Computed values

DFT (PBEsol) predicts that Pt4Te (No. 114) (remark: doubtful: the average over energy may be far from the value at the Fermi level itself, and can even change the other way) has a density of states within about 0.2 eV of the Fermi level of 0.516 states/eV per atom. HSE06 hybrid DFT predicts that ThTeF2 (No. 59) has a calculated band gap of 2.1 eV. DFT (PBEsol) predicts that RbLiMoO4 (No. 159) (remark: doubtful) has a hole mass (harmonic mean over directions) of 3.662 m_e. DD-r2SCANH gives C12H14N4O6Hg (No. 2) (on the lattice of C12H14N4O6Zn) a calculated band gap of 5.4 eV. AM05 predicts that InPF6 (No. 148) has a hole mass (harmonic mean over directions) of 2.957 m_e. HSE06 hybrid DFT gives V3Ga (No. 194) a calculated band gap of 0.0 eV. Experimentally, V3Ga (phase not stated) has a band gap of 0 eV (a metal, no gap). r2SCAN meta-GGA predicts that TiCoNi2Al4 (No. 123) has a formation energy of -0.5 eV/atom. HSE06 hybrid DFT gives Ba2La2O5 (No. 123) a volume of 20 Å³/atom. r2SCAN+rVV10 predicts that TiPtAl2 (No. 11) has a formation energy of -0.7 eV/atom. PET-OMat-S (machine-learned potential) predicts that Al4GaNP4 (No. 44) (-1% uniaxial strain along [001]) has a volume of 19 Å³/atom. SevenNet-l3i5 (machine-learned potential) predicts that Nb2CrMn (No. 225) has a lowest optical phonon at the zone centre (negative if imaginary) of 144.3 cm⁻¹. DFT (PBEsol) gives FeAlO4 (No. 109) a density of states within about 0.4 eV of the Fermi level of 0.348 states/eV per atom and a largest spin moment on one atom of 1.983 μB. DFT (PBEsol) gives La6HfNbBi10 (No. 162) a density of states within about 0.4 eV of the Fermi level of 0.499 states/eV per atom. HSE06+D3 gives Bi2Te3 (No. 164) a calculated smallest direct gap of 1.100 eV and a hole mass (harmonic mean over directions) of 0.466 m_e. In the lab, Bi2Te3 (R-3m) shows a smallest direct gap of 0.18 eV and a hole mass of 0.21 m_e (300 K). DFT-LDA predicts that Cu6Sn (No. 166) (+2.25% biaxial strain in the (10-10) plane, other dimensions held) has a calculated band gap of 0.0 eV. r2SCAN+D3(BJ) predicts that HfSHCl (No. 160) has a formation energy of -1.6 eV/atom.